Simulation summary

Mo₂Ge (P4/nmm); HSE06 (remark: without LO-TO splitting); highest phonon wavenumber at q = 0 (without LO–TO splitting): 276 cm⁻¹
Ge7SSe5Te (R3m); PET-OMat-S (machine-learned potential) (remark: without LO-TO splitting); highest phonon wavenumber at q = 0 (without LO–TO splitting): 246 cm⁻¹
LiHf2N3 (P-3m1); PET-OMAD-S (machine-learned potential) (remark: without LO-TO splitting); highest phonon wavenumber at q = 0 (without LO–TO splitting): 661 cm⁻¹
W₂Ta (Cmcm); r2SCAN (remark: without LO-TO splitting); highest phonon wavenumber at q = 0 (without LO–TO splitting): 213 cm⁻¹
SrGe₂Bi (P4/mmm); PET-MAD-S 1.6 (machine-learned potential) (remark: without LO-TO splitting); highest phonon wavenumber at q = 0 (without LO–TO splitting): 156 cm⁻¹
CdGa₂SiAs₄ (I4̄2m); PBEsol (remark: without LO-TO splitting); highest phonon wavenumber at q = 0 (without LO–TO splitting): 384 cm⁻¹
Sn2Si2Ge (R3m), -0.8% uniaxial strain along [0001]; PET-OMat-S (machine-learned potential) (remark: without LO-TO splitting); highest phonon wavenumber at q = 0 (without LO–TO splitting): 380 cm⁻¹
MgCd₂S₃ (Immm), [010]–[001] shear strain: +3%; r2SCAN (remark: without LO-TO splitting); highest phonon wavenumber at q = 0 (without LO–TO splitting): 262 cm⁻¹
Be₃ZnSe₄ (P4̄3m); PBEsol (remark: without LO-TO splitting); highest phonon wavenumber at q = 0 (without LO–TO splitting): 556 cm⁻¹
Y₃Co₂Ga (P4/mmm), (001) biaxial strain, ε = -1.5%; PBEsol (remark: without LO-TO splitting); highest phonon wavenumber at q = 0 (without LO–TO splitting): 200 cm⁻¹
Na₂HgSiS₄ (I4̄2m); PBEsol (remark: without LO-TO splitting); highest phonon wavenumber at q = 0 (without LO–TO splitting): 525 cm⁻¹
RaCaSe₂ (R3̄m), lattice fixed to that of RaPbSe₂; HISS (remark: without LO-TO splitting); highest phonon wavenumber at q = 0 (without LO–TO splitting): 188 cm⁻¹